Simulation summary

formula  symmetry  case  functional  remark  result
non-crystalline Ta2O5 with 4.7 surface OH groups per square nanometer  -  reaction [C4H12NSi]* + Ru(tmm)(CO)3 → [C4H12NSi]Ru(tmm)(CO)2* + CO (Ru(tmm)(CO)3 = tricarbonyl(trimethylenemethane)ruthenium) at a full inhibitor layer of bis(dimethylamino)dimethylsilane (bound by SiMe2(NMe2)2 + H* → SiC4H12N* + C2H7N; 3.1 per nm²), less one molecule per cell,, 1.27 nm² supercell, gas pressure 10 Pa  transition-state theory on rev-vdW-DF2//r²SCAN+rVV10  not checked against measurements; an unconfirmed saddle; one patch of a glass that a learned potential made; the slab has a lower form; with estimated vibrations  log10 of the rate constant of the reaction from the adsorbed state in s⁻¹ (250 °C) -4.7
O-site F dopant in a-InGaZnO4  -  site: O, original coordination: 2 Ga (1.84, 1.88 Å) + 1 Zn (2.03 Å), Fermi level: CBM, reference states: ½F2 and ½O2  HSE06 (relaxed in HSE06)  a learned potential made the glass; not checked against measurements; one site in one model; includes a lasting rearrangement of the glass  formation energy (charge -1) 1.66 eV
V_O defect in amorphous In-Ga oxide, In/Ga = 1/1  -  sample #7, 180 atoms  HSE06  a learned potential made the glass; not checked against measurements; corrected for the glass's own relaxation  long-range migration barrier from the deepest site (charge +2) 1.33 eV
orthorhombic AgCa2Pd2  Immm  crystal structure from r²SCAN, cell edges a, b, c in order of increasing length  HSE06  -  ballistic conductance per area (across the (001) plane) 0.374 ×10¹⁵ S/m²; ballistic conductance per area (across the (100) plane) 0.453 ×10¹⁵ S/m²; ballistic conductance per area (across the (010) plane) 0.469 ×10¹⁵ S/m²; ballistic conductance per area (across the (110) plane) 0.470 ×10¹⁵ S/m²; ballistic conductance per area (across the (101) plane) 0.467 ×10¹⁵ S/m²; ballistic conductance per area (across the (011) plane) 0.450 ×10¹⁵ S/m²
diamond cubic Si  Fd-3m  interstitial Nb, charge +1, spin 1, about C3v symmetry, nucleus: Si with 4 Si at 2.35 to 2.44 Å and 1 Nb at 2.75 Å, 2.75 Å from the atom with the most spin, mean of 3 alike  DD-PBE0 on HSE06 geometries  sensitive to the k-mesh  net spin on the atom (in its Voronoi cell) 0.114 electrons
α-quartz germanium dioxide  P3_121  In substitutional on Ge (In(Ge)), under the most favourable growth conditions for the dopant, Δμ_In = -3.2 eV and Δμ_Ge = -3.08 eV relative to the elemental phases  r²SCAN with HSE06 band edges + a polaron self-interaction correction  not converged with the cell's size; not checked against measurements  formation energy with Fermi level at valence band top (charge 0) 3.07 eV
alpha-quartz SiO2  P3221  C on O's site next to C on Si's site, charge +1, C1 symmetry, atom: the defect's C with the longer distance to its nearest O, with 1 O, 1 C and 1 Si as neighbours  r2SCAN  -  single-atom (Einstein) wavenumber (stiffest axis, with all other atoms held) 1042 cm-1; single-atom (Einstein) wavenumber (middle axis, with all other atoms held) 951 cm-1; single-atom (Einstein) wavenumber (softest axis, with all other atoms held) 455 cm-1
Mg-Ti co-doped wurtzite AlN with 16.7% Mg and 16.7% Ti on the cation sites  -  (0001) thin film under +1% biaxial strain, one quasirandom Al32Mg8Ti8N48 supercell  r2SCAN  not checked against measurements  longitudinal sound speed along c at open circuit 9.12 km/s